Calculated properties

Formula  Space group  Case  Method  Result  experiment
hexagonal close-packed Y  -  under 1.5 GPa  PW91  average DOS within approximately ±0.2 eV of the Fermi level 1.960 states/eV per atom; average vF 2.620 10⁵ m/s  -
Na4H3Cl  Pm-3m  -  LDA  polycrystalline longitudinal elastic wave velocity vl 5.706 km s⁻¹; aggregate shear-wave velocity VS 3.444 km s⁻¹; Debye temperature derived from elastic moduli 447.2 K  -
cubic TiO2  Fm-3m  -  MACE-MPA-0+D3(BJ) (machine-learned potential)  formation energy from the elements -3.00 eV per atom  TiO2 (rutile, P42/mnm): formation enthalpy = -945 kJ/mol (298 K)
VNbCB  P3m1  using the VNbCN cell parameters  r²SCAN  basal-plane ρλ 8.506 10⁻¹⁶ Ω m²; c-axis resistivity–mean free path product 13.01 10⁻¹⁶ Ω m²  -